BaSr3O3 (barium strontium oxide) in Ima2, orthorhombic by SevenNet-l3i5 (machine-learned potential) → bulk modulus B 43 GPa
hexagonal CdSe by rev-vdW-DF2 → bulk modulus B 48 GPa [expt.: bulk modulus 53 GPa]
TiNb3P4 (titanium niobium phosphide) in Pmm2, orthorhombic by PBEsol → bulk modulus B 173 GPa
Hg3Zn3S4Te2 in P3m1, trigonal by PET-OMat-S (machine-learned potential) → bulk modulus B 46 GPa
Ge5Se7 in C2/m by PET-OMat-S (machine-learned potential) (remark: doubtful: it relaxed to a cell whose proportions differ from the given one's by over 8%) → bulk modulus B 21 GPa
Hf3NiC (hafnium nickel carbide) in Cmcm, orthorhombic by PBEsol → bulk modulus B 169 GPa
Mg2Ni2Si3 (magnesium nickel silicide) in C2/m, monoclinic by MACE-MPA-0 (machine-learned potential) → bulk modulus B 106 GPa
CsSrCaO6Br in R3 by SevenNet-l3i5 (machine-learned potential) → bulk modulus B 58 GPa
Li-Pd-Al compound Li2PdAl in F-43m, cubic by r²SCAN → bulk modulus B 72 GPa
Sr2MgI6 (strontium magnesium iodide) in C2/m, monoclinic by rev-vdW-DF2 → bulk modulus B 13 GPa
CdHg3Zn3Se7 (cadmium mercury zinc selenide) in R3m, rhombohedral by Stillinger-Weber (force field) → bulk modulus B 58 GPa
HfTiFe3P2 (hafnium titanium iron phosphide) in R3m, rhombohedral by MACE-MPA-0 (machine-learned potential) → bulk modulus B 216 GPa
GaSeO in P1, triclinic by MACE-MPA-0 (machine-learned potential) (remark: doubtful) → bulk modulus B 60 GPa
Ta-W-Ir-Pt compound TaWIrPt5 in Amm2, orthorhombic by HSE06 → bulk modulus B 311 GPa
Hf-Ta-Ru compound Hf2TaRu in P4/mmm, tetragonal by PBEsol → bulk modulus B 176 GPa
Y3Pd2Mg4 in C2/m by PET-OMAD-S (machine-learned potential) → bulk modulus B 50 GPa
TiFeGa in I4mm by PBEsol → bulk modulus B 161 GPa
Zn3CuS4 (zinc copper sulfide) in P-43m, cubic by SevenNet-0 (machine-learned potential) → bulk modulus B 74 GPa
Ti-Al-Pt compound TiAl2Pt in P4/mmm, tetragonal by PET-OMat-S (machine-learned potential) → bulk modulus B 141 GPa
Cs2TiBr4I2 in Immm by PET-OMat-S (machine-learned potential) → bulk modulus B 7 GPa
LaRuSi2 (lanthanum ruthenium silicide) in Cmcm, orthorhombic by HSE12s → bulk modulus B 122 GPa
Y2Si2O7 in Fd-3m by MACE-MPA-0 (machine-learned potential) → bulk modulus B 224 GPa [expt.: Y2Si2O7 (γ, P21/c): bulk modulus 112 GPa (ceramic)]
Sc-Pb compound ScPb in Pnma, orthorhombic by PBEsol → bulk modulus B 68 GPa
Cu3AlTe4 (copper aluminum telluride) in I-42m, tetragonal by PET-OMAD-S (machine-learned potential) → bulk modulus B 58 GPa
In5GaP3Sb3 in P3m1 by SevenNet-0 (machine-learned potential) → bulk modulus B 40 GPa
VNi6Ge6 (vanadium nickel germanide) in P6/mmm, hexagonal by PBEsol → bulk modulus B 170 GPa
Pt-Cu-Al compound PtCuAl2 in Cmme, orthorhombic by PBEsol → bulk modulus B 167 GPa
Zr-Au-Mg compound Zr2Au4Mg3 in P-3m1, trigonal by PET-MAD-S 1.6 (machine-learned potential) → bulk modulus B 87 GPa
Ti2PtNiSi2 (titanium platinum nickel silicide) in R3m, rhombohedral by PET-OMat-S (machine-learned potential) → bulk modulus B 163 GPa
C20H13Br2Sb in P-1 by rVV10 (remark: doubtful: it relaxed to a cell whose proportions differ from the given one's by over 8%) → bulk modulus B 12 GPa
Sc2SbSe in Pmmn, orthorhombic by PBEsol → bulk modulus B 78 GPa
NbFe2Si (niobium iron silicide) in Fm-3m, cubic by SevenNet-0 (machine-learned potential) → bulk modulus B 272 GPa